At the HSE06 level, Cu on Ti's site in rutile TiO2 (space group P42/mnm) (charge +2, spin 5/2, about C1 symmetry, nucleus: Cu with 6 O at 1.95 to 1.97 Å, part of the defect and with the most spin) (remark: transition-metal guests' couplings missed their lab check; a lower, rearranged state exists; the orbital term is left out, and may be large) shows a dipolar ⁶³Cu hyperfine coupling A_dip (A∥ = A_iso + 2A_dip) of -4.45 MHz. According to PBEsol on HSE06 geometries, Cu on Zn's site next to a vacancy of Zn in wurtzite ZnO (space group P63mc) (charge -1, spin 1, about Cs symmetry, nucleus: Cu with 4 O at 1.82 to 1.93 Å, part of the defect and with the most spin) (remark: transition-metal guests' couplings missed their lab check; the orbital term is left out, and may be large) has a dipolar ⁶³Cu hyperfine coupling A_dip (A∥ = A_iso + 2A_dip) of 9.58 MHz. According to r²SCAN on HSE06 geometries, a Cu–C defect pair (Cu_i–C_O) in low quartz (SiO2) (charge +1, spin 1, about C1 symmetry, nucleus: Cu with 1 C at 1.90 Å and 3 O at 2.05 to 2.11 Å, part of the defect, 1.9 Å from the atom with the most spin) (remark: transition-metal guests' couplings missed their lab check; the ground state is unsure; the orbital term is left out, and may be large) has a dipolar ⁶³Cu hyperfine coupling A_dip (A∥ = A_iso + 2A_dip) of 83.0 MHz. At the PBEsol on HSE06 geometries level, Al-site Cu in α-Al2O3 (charge +1, spin 1/2, about C1 symmetry, nucleus: Cu with 6 O at 1.86 to 1.99 Å, part of the defect and with the most spin) (remark: transition-metal guests' couplings missed their lab check; the orbital term is left out, and may be large) shows a dipolar ⁶³Cu hyperfine coupling A_dip (A∥ = A_iso + 2A_dip) of -142 MHz. At the r²SCAN on HSE06 geometries level, Hf-site Cu in ordered Hf0.5Zr0.5O2 (space group No. 7) (polar orthorhombic phase, Hf and Zr in alternate (001) planes, charge -2, spin 1/2, about C1 symmetry, nucleus: Cu with 5 O at 1.99 to 2.21 Å, part of the defect and with the most spin) (remark: transition-metal guests' couplings missed their lab check; the orbital term is left out, and may be large) shows a dipolar ⁶³Cu hyperfine coupling A_dip (A∥ = A_iso + 2A_dip) of -261 MHz. At the DD-PBE0 on HSE06 geometries level, interstitial Cu in monoclinic HfO2 (space group P21/c) (charge +2, spin 1/2, about Ci symmetry, nucleus: Cu with 4 O at 1.90 to 1.91 Å and 2 Hf at 2.55 Å, part of the defect and with the most spin) (remark: transition-metal guests' couplings missed their lab check; the orbital term is left out, and may be large) shows a dipolar ⁶³Cu hyperfine coupling A_dip (A∥ = A_iso + 2A_dip) of -252 MHz. According to r²SCAN on HSE06 geometries, Si-site Cu in sinoite (Si2N2O) (charge -1, spin 1, about C1 symmetry, nucleus: Cu with 1 O at 1.82 Å and 3 N at 1.87 to 1.91 Å, part of the defect and with the most spin) (remark: transition-metal guests' couplings missed their lab check; the orbital term is left out, and may be large) has a dipolar ⁶³Cu hyperfine coupling A_dip (A∥ = A_iso + 2A_dip) of -35.1 MHz.